DFT results

Calculations on rhombohedral Ba3Mg3Sb2AsH3 (space group R3) with HSE06 hybrid DFT (remark: doubtful: it includes the strain energy of another functional's geometry) yield an energy of mixing ΔE_mix (reference states: BaMgAsH and BaMgSbH, both in space group P3m1) of 2.055 meV/atom.